First-principles data

Within r2SCAN+rVV10, beryllium- and zirconium-codoped wurtzite AlN, with 8.33% and 8.33% of cation sites occupied, respectively (stress-free, one quasi-random Al40Be4Zr4N48 cell) is found to have an effective coordination number (ECN) of Al of 4.0, a mean bond length at Al sites of 1.892 Å, an effective coordination number (ECN) of Be of 3.9, a mean bond length at Be sites of 1.838 Å, an effective coordination number (ECN) of Zr of 4.0 and a mean bond length at Zr sites of 2.046 Å.
Within rev-vdW-DF2//r2SCAN+rVV10, the reaction O-H* + TiCl4 → O-TiCl3* + HCl on SiOCH model surface of methylated a-SiO₂ (2.8 Si-CH₃/nm², 1.4 OH/nm²) (1.45 nm² cell) (remark: not checked against measurements; one patch of a glass that a learned potential made; the slab may have a lower form) is found to have a ΔE, separated reactants → adsorbed products of -0.49 eV, a net reaction energy with reactants and products at infinite separation of -0.18 eV and a ΔE_des (gaseous product) of 0.31 eV.
the hafnium–iridium neutral-atom pair in isolation (lowest electronic state found, the interaction energy over the bare nuclei's repulsion) was studied in scalar-relativistic r2SCAN (remark: not checked against measurements), where its screening function at an interatomic distance of 0.45 Å equals 0.0413, its screening function at an interatomic distance of 0.5 Å equals 0.0323, its screening function at an interatomic distance of 0.6 Å equals 0.0196, its screening function at an interatomic distance of 0.7 Å equals 0.0123, its screening function at an interatomic distance of 0.8 Å equals 0.00795 and its screening function at an interatomic distance of 0.9 Å equals 0.00517.
HCOOH* dissociation to HCOO* and H* on the PhEt-covered Mo(110) surface (1.7 PhEt/nm²) (1.75 nm² cell, PhEt: ethylbenzene) was studied in rev-vdW-DF2 (remark: the search may have missed a lower arrangement of the layer), where its r(O···H) of the scissile bond in the transition structure equals 1.26 Å, its magnitude of the imaginary frequency at the transition state in the rigid-slab approximation equals 1317 1/cm, its net Bader charge on the adsorbate in the activated complex equals -1.25 e and its ZPE difference between transition state and initial state equals -0.18 eV.
Within r2SCAN (VASP), Zn substituting for Ga at the (110) antiphase boundary in cubic gallium(III) arsenide (F4̄3m, No. 216) (after sliding sideways from the ideal structure, charge -1, relative to its site in the bulk) (remark: not checked against measurements) is found to have a site energy at 0.9 Å from the fault center with 1 Ga and 3 As neighbors of 0.242 eV, a segregation energy at a site with 4 arsenic neighbours, 3.0 Å from the fault centre of -0.053 eV, a segregation energy at a site with 4 arsenic neighbours, 5.0 Å from the fault centre of 0.011 eV and a segregation energy at a site with 4 arsenic neighbours, 7.0 Å from the fault centre of -0.021 eV.
Within LAK on r2SCAN geometries, an O atom (bonded to 3 In and 1 Zn; 3.24 Å from the defect) at interstitial H (charge -1; as a hydroxyl; nearest metals In at 2.5 Å, Zn at 2.6 Å, Ga at 2.6 Å, In at 2.6 Å and In at 3.0 Å) in amorphous mixed oxide of indium, gallium and zinc in the atomic proportions 2:1:1 (remark: such values missed their lab check; a learned potential made the glass; it may ionize in a larger cell; metals trap two of the electrons, and in HSE06 such forms are almost never as stable as charge +1; includes a lasting rearrangement of the glass) is found to have a ¹⁷O NMR quadrupolar coupling parameter C_Q of -2.77 MHz.
Within ωB97X-D3(BJ), the gas-phase reaction WCl5 + HOSiH2OSiH2OH → W(OSiH2OSiH2OH)Cl4 + HCl (path: proton relay through the neighboring OH; second reactant: a molecular model of a pair of neighbouring silanols; surface modeled: silica) is found to have a ΔS‡ (298 K, 1 bar, doublet path, vs. separated reactants) of -219.3 J/(mol K) and a ZPE(TS) − ΣZPE(isolated reactants) for the doublet path of 5.0 kJ mol⁻¹.
the gas-phase reaction TaCl5 + NH3 → TaCl4(NH2) + HCl was studied in transition-state theory on ωB97M-V//PBE0-D3(BJ) (remark: not checked against measurements; the barrier from the reactants' complex may be much higher), where its lg(k′/s⁻¹) at 200 °C and 100 Pa coreactant partial pressure, pseudo-first-order equals -0.2, its lg(k′/s⁻¹) at 300 °C and 100 Pa coreactant partial pressure, pseudo-first-order equals 0.3 and its lg(k′/s⁻¹) at 400 °C and 100 Pa coreactant partial pressure, pseudo-first-order equals 0.7.
Within r2SCAN+rVV10, Si₂Cl₆(ads) on surface-fluorinated wurtzite-structure ZnO(101̄0) with 11.9 F per 100 Å² (coverage 0.75 per nm², reacted: split into Si2Cl4 (on F and O) and 2 × Cl (on Zn), 2 Si-Cl bonds opened) (remark: not checked against measurements; the surface is metastable, as it has a lower form; other products may be lower) is found to have a reaction energy for chemisorption from the gas, with reaction at the surface (negative = exothermic) of -2.26 eV.
HCOO adlayer on the Ru(101̄5) surface (1.35 nm² cell) was studied in rev-vdW-DF2 (remark: a forced packing, past saturation), where its work function at a coverage of 11.8 per nm² equals 7.06 eV and its mean atoms-in-molecules (Bader) net charge per adsorbate at 11.8 per square nanometre equals -0.49 e.
Within DFT-r2SCAN, W on In's site in bixbyite In2O3 (Ia-3) (on the 24d site with 6 O neighbours at a mean 2.19 Å) is found to have a dNN(W–O) at q = +3 of 1.88 Å, a displacement of W from the lattice site in charge state +3 of 0.03 Å, a dNN(W–O) at q = +2 of 1.92 Å and a displacement of W from the lattice site in charge state +2 of 0.04 Å.
Within rev-vdW-DF2, the reaction RuO(OH)* + H* → RuO* + H₂O* on Ru/Si-terminated CsCl-type RuSi(110) (remark: the saddle is only one stage's, and another may be higher; the barrier may be too low, as DFT didn't follow the whole path; DFT didn't follow the whole path) is found to have a r(Ru···O) of the scissile bond in the transition structure of 2.83 Å, a transition-state O–H distance for the bond being formed of 0.98 Å, a magnitude of the imaginary frequency at the transition state in the rigid-slab approximation of 89 1/cm, a net Bader charge on the adsorbate in the activated complex of -1.37 e and a ZPE difference between transition state and initial state of 0.08 eV.
Within harmonic transition-state theory on rev-vdW-DF2, the reaction IrHF5* → IrF5* + H* on Al/Ir-terminated IrAl(110) (remark: this method missed its lab check on barriers) is found to have a log10(kf/s⁻¹) at 200 °C of 12.8, a log10(kf/s⁻¹) at 300 °C of 12.8, a log10(kf/s⁻¹) at 400 °C of 12.9 and a log10 of the reverse reaction rate per site in s⁻¹ at unit coverages and 300 °C of 2.9.
Within B2GP-PLYP-D3(BJ)//ωB97X-D3(BJ), the gas-phase dissociation SiH3CH2SiH2Me → SiH3CH2SiH2 + CH3 (parent molecule: 1,3-disilabutane) (remark: not checked against measurements) is found to have a BDE at 0 K of 3.70 eV.
One fluorine atom captured by a single vacancy in cubic tungsten (Im3̄m, No. 229) (F next to 5 W, including the vacancy's formation, F taken from HF with release of H2) was studied in RPBE on rescaled r2SCAN geometries (remark: not checked against measurements), where its solution energy E_sol excluding zero-point energy equals 5.17 eV and its solution energy including r2SCAN zero-point energy equals 5.10 eV.
monoclinic Hf₀.₅Zr₀.₅O₂, space group P21/c, doped with erbium (6.25% of cation sites) and containing 1.56% compensating oxygen vacancies (clamped to the polar phase's (001) plane at 0% biaxial strain, in its own lowest orientation, one quasi-random Hf15Zr15Er2O63 cell) was studied in r2SCAN+rVV10, where its effective coordination number (ECN) of O equals 3.4 and its mean bond length at O sites equals 2.134 Å.
the second intermediate in the aqueous oxidation of the Si-Si bond of SiH(SiH3)F-SiH3 (a cluster model of silicon) by HO2⁻ (3 further explicit waters, etchant at 1 mol/L, multistep oxidation; at this point: with the bond whole) was studied in B3LYP-D4/C-PCM, where its length of the Si–Si bond to the leaving group equals 2.275 Å.
solid Zr(C14H14)Cl2 (C14H14 has SMILES c1c[cH-]c(C2CCC2c2ccc[cH-]2)c1) (molecular crystal, space group P21/c, 4 formula units per primitive cell) was studied in rev-vdW-DF2, where its mean r(Zr–Cl) equals 2.450 Å, its mean r(Zr–C) equals 2.521 Å, its shortest Cl···H contact between neighbouring molecules equals 2.64 Å, its shortest C···H contact between neighbouring molecules equals 2.63 Å and its smallest intermolecular H–H separation equals 2.17 Å.
An O atom (bonded to 1 In, 2 Ga and 1 Zn; 2.79 Å from the defect) at an O vacancy holding one H (charge +1; as H on metal; the missing O was bonded to 2 Ga and 1 Zn; nearest metals Ga at 1.8 Å, Ga at 2.0 Å, Zn at 2.7 Å, Zn at 2.9 Å and Zn at 3.2 Å) in InGaZnO₄ (amorphous, quench rate = 3 K/ps) was studied in DFT-r2SCAN (remark: such values missed their lab check; a learned potential made the glass), where its ¹⁷O NMR quadrupolar coupling parameter C_Q equals 2.24 MHz and its EFG tensor asymmetry equals 0.52.
Within ωB97M-V//PBE0-D3(BJ), the gas-phase reaction Zr(MeCp)2Me(OMe) + H2O → Zr(MeCp)Me(OH)(OMe) + MeCpH (remark: not checked against measurements) is found to have an enthalpy change of the reaction at 298 K of 26.0 kJ mol⁻¹, a Gibbs free energy change of the reaction at 298 K and 1 bar of 7 kJ mol⁻¹, a Gibbs free energy change of the reaction at 500 K and 1 bar of -6 kJ mol⁻¹ and a Gibbs free energy change of the reaction at 700 K and 1 bar of -19 kJ mol⁻¹.
Within r2SCAN+rVV10, butanethiol adsorbed on amorphous Ta2O5 with 4.7 OH per nm² (1.27 nm² cell) (remark: not checked against measurements; one patch of a glass that a learned potential made; the slab has a lower form) is found to have a non-dissociative adsorption energy (negative if bound) of -1.26 eV.
P on O's site in monoclinic HfO2 (P21/c) (on the O site with 3 Hf neighbours at a mean 2.08 Å, net spin 0 μB at charge +3 and 1 μB at charge +2, in a metastable form at charge +3) was studied in DFT-r2SCAN (remark: it has rearranged away from the named sites; one charge is never the lowest (negative U)), where its ΔQ in the one-dimensional configuration coordinate diagram (+3/+2) equals 5.39 amu^½ Å and its peak atomic displacement for the +3/+2 charge-state pair equals 0.63 Å.
The (111) coherent twin boundary in cubic silicon carbide (F4̄3m, No. 216) (a rotation twin, under 3% compressive strain along the plane's normal, counting the work against that constant stress, repeated every 34 Å) was studied in DFT-r2SCAN (remark: not checked against measurements; a shift away from the gap comes only from the repetition; not converged with the faults' spacing), where its calculated narrowing of the energy gap Eg equals -0.062 eV, its valence band edge shift with respect to the perfect crystal equals 0.003 eV and its ΔEc relative to the perfect crystal (positive = higher in energy) equals 0.065 eV.
Within harmonic transition-state theory on rev-vdW-DF2, the reaction Sc(acac)* + H* → Sc* + Hacac* on Sc/Si-terminated ScSi(010) (axes c < a < b) (Hacac: acetylacetone (enol), acac: acetylacetonate) (remark: this method missed its lab check on barriers; the program warned about an electronic state; the saddle is only one stage's, and another may be higher; DFT didn't follow the whole path) is found to have a log10 of the forward rate constant in s⁻¹ at 200 °C, per site at unit coverages of -23.2, a log10 of the forward rate constant in s⁻¹ at 300 °C, per site at unit coverages of -16.9, a log10 of the forward rate constant in s⁻¹ at 400 °C, per site at unit coverages of -12.5 and a log10 of the reverse reaction rate per site in s⁻¹ at unit coverages and 300 °C of 10.0.
diffusion of the Al self-interstitial along the Σ7 (321)[-111] symmetric tilt grain boundary in CsCl-type RuAl was studied in DFT-r2SCAN (remark: not checked against measurements), where its diffusion barrier along [1̄11] equals 1.04 eV.
Ir(CH₂CHCH₂)₂* + H* -> Ir(CH₂CHCH₂)* + CH₃CHCH₂* on Ir (211) was studied in RPBE//rev-vdW-DF2, where its transition-state energy relative to the separately adsorbed reactants equals 1.19 eV.
The band of the rock of CH3 bonded to Si (the 2nd highest in wavenumber of 3 such; 2 modes per cell) at the reacting site after the step O-H* + SiMe3(NMe2) → O-SiMe3* + HNMe2 on hydroxylated α-Al₂O₃(0001) (15.3 bridging OH/nm²) (1.4 nm² cell) was studied in r2SCAN+rVV10 (remark: the product may have lower forms), where its participation of the named motion in the band equals 61 %.
Within r2SCAN+rVV10 with PBEsol's Born charges and ε∞, perovskite CaTiO₃ with 1 Ti replaced by Si in a supercell of 8 formula units (stress-free, space group P-1, pseudocubic axes a ≤ b ≤ c, single domain at 0 K and fixed strain) (remark: this method missed its lab check; r2SCAN+rVV10 overestimates undoped CaTiO3's permittivity) is found to have a large-signal permittivity along c over ±1 MV/cm of 129, an induced polarization ΔPc (E ∥ c, 1 MV/cm) of 11.32 μC cm⁻² and an energy stored per unit volume in a 1 MV/cm field parallel to c of 4.74 J/cm³.
Within DFT-r2SCAN, O bound to the Ti vacancy in tetragonal TiAlN₂ (I4₁/amd, No. 141) (O next to 1 N and 1 Al, one Al atom moved from its own site to a site of Ti, host N displaced off the lattice sites) is found to have a d_min(O-N) of 1.42 Å, a d_min(O-Al) of 1.84 Å, an off-centre distance of oxygen from the closest ideal nitrogen site (vacated) of 0.89 Å and an off-centre distance of O from the nearest Al vacancy site of 1.5 Å.
Within r2SCAN with HSE06 band edges, a tellurium substitutional (TeGe) in diamond-cubic germanium (Fd3̄m, No. 227) (remark: an unsure finite-size correction; this method missed its lab check on levels) is found to have a zero-phonon line for hole capture in charge state +1 of 0.43 eV, a reorganisation energy λ for hole capture by a centre of charge +1 of 0.13 eV, a ⟨ħω⟩ (h⁺ capture, initial q = +1) of 26 meV, a lower-bound estimate of the Huang–Rhys parameter S for hole trapping in charge state +1 of 5.1, a ΔEb (classical, nonradiative hole capture, q = +1) of 0.17 eV and a 300 K emission peak width (FWHM) for capture of a VBM hole by the +1 charge state of 0.20 eV.
Within PBE0-D3(BJ), the gas-phase reaction Zn(NMe2)(OH) → Zn(NMe2) + OH is found to have a Zn-L bond length in the reactant (L = leaving ligand, bound through O) of 1.759 Å, a Wiberg-Mayer bond order to the leaving group (total) of 0.49, a relaxed force constant of the bond that breaks of 369 N/m, a total Bader charge of the departing ligand in the reactant complex of -0.62 e and a vertical bond dissociation energy, electronic energy only of 419 kJ mol⁻¹.
H-covered Al₃Ta(110) surface with Al termination (atomic H adlayer) (1.4 nm² cell) was studied in optB88-vdW//rev-vdW-DF2 (remark: not checked against measurements; at best metastable in rev-vdW-DF2; lies above a mixture of thinner and denser layers in rev-vdW-DF2), where its adlayer formation energy per adsorbate at 21.5/nm², with gas-phase H₂ as the reference state equals -0.03 eV.